DFT results

r2SCAN run on Cu2TlSe2 (I4/mmm), S substituting for Se, 10% S finished: average DOS within approximately ±0.4 eV of the Fermi level = 0.490 states/eV per atom
PBE run on W3GeSi5 (Fmm2), aluminum substitutional on silicon (next to 3 Ge, 2 Si and 5 W), 1/15 substitution finished: average DOS within approximately ±0.4 eV of the Fermi level = 0.176 states/eV per atom
PBE run on MoSi2-type Hf2Cu (I4/mmm), titanium substitutional on hafnium, 1/18 substitution finished: average DOS within approximately ±0.4 eV of the Fermi level = 0.612 states/eV per atom
r2SCAN+SOC run on W2MoN3 (P-6m2), neutral tungsten monovacancy, 24-atom simulation cell, +2% equibiaxial strain parallel to (0001) finished: average DOS within approximately ±0.4 eV of the Fermi level = 0.438 states/eV per atom